With DFT (r2SCAN), we obtain for the point defect Li_{Ag} in CaAu10Ag2 in P-1 (1 out of 4) (remark: doubtful) a density of electronic states g(E) within roughly 0.4 eV on either side of the Fermi level of 0.244 states/eV per atom.